crystal  space group  method  result
SbSeS5  P1, No. 1  r2SCAN+rVV10  bulk modulus 9 GPa
VB4 (010) surface  Pnnm, No. 58  r²SCAN  E_vac − E_F 5.39 eV